Ca2Ir4ZnGe3 [P-4m2, No. 115] by DFT-HSE06 => electronic DOS in a window of about ±0.2 eV centered on the Fermi energy 0.270 states/eV per atom
La5P4As [Immm] by DFT-HSE06 (remark: doubtful: the gap is so narrow that the bands may be crossed or inverted) => calculated electronic band gap 0.11 eV